formula	space group	system	method	average DOS within approximately ±0.4 eV of the Fermi level [states/eV per atom]
ZrIn6	Fm-3m	neutral In-on-Zr antisite, 28-atom cell	TASK	0.446
L12 InPt$_{3}$	Pm$\bar{3}$m, no. 221	As-on-In substitution, 1/8 substitution	DFT-HSE06	0.517
IrAl3	P63/mmc	In substituting for Ir, 25% In	r2SCAN+SOC	0.198
CuGaPt$_{2}$	P4/mmm, no. 123	neutral Cu-on-Pt antisite, 32 atoms per supercell	HISS	0.176